First-principles data

oxygen vacancy with incorporated nitrogen near the interface between amorphous Al<sub>2</sub>O<sub>3</sub> and the amorphous InGa<sub>3</sub>Zn<sub>2</sub>O<sub>8</sub> beneath it, 0.8 Å into the amorphous InGa3Zn2O8 from interface 2 by r2SCAN (remark: one site in one model; the glass itself may hold the carrier; the same calculation in HSE06 missed its lab check) -> (+1/-1) charge transition level above the a-InGa<sub>3</sub>Zn<sub>2</sub>O<sub>8</sub> VBM 1.38 eV
near-interface O vacancy with added NH, for a-HfO<sub>2</sub> on a-InGa<sub>3</sub>Zn<sub>2</sub>O<sub>8</sub>, 0.7 Å into the amorphous InGa3Zn2O8 from interface 1 by r2SCAN (remark: one site in one model; the glass itself may hold the carrier; the passivant doesn't stay bonded at the defect; includes a wider rearrangement of the stack; the same calculation in HSE06 missed its lab check) -> (+4/0) charge transition level above the a-InGa<sub>3</sub>Zn<sub>2</sub>O<sub>8</sub> VBM 1.18 eV